With HSE06 hybrid DFT, we obtain for MgNdCo₂P₂ (space group P-3m1) a calculated bandgap energy of 0.00 eV. Calculations on TiPd₂ (space group I4/mmm) with HSE06 hybrid DFT yield an E_form of -0.78 eV per atom. Calculations on LiSi₂P₃ (space group Imm2) with PBEsol+D3(BJ) (remark: without LO-TO splitting) yield a highest optical phonon frequency at Γ of 535 cm-1. With DFT (PBEsol), we obtain for AuCu₂SbS₄ (space group I-42m) (uniaxially strained by +1% along [001]) a min. optical phonon freq. at Γ (imag. as negative) of 12.09 cm-1.